When Y2Sc2AlInN6 (space group P2/m) is calculated with PBEsol, the incompressibility is 190 GPa.
Experimentally, SiO2 (quartz, P3121) has a mean surface energy of 0.78 J/m² (powder). We ran PBE on the α-quartz SiO2 (0001) surface (d_slab = 11.0 Å) and found that its surface energy is 2.22 J/m².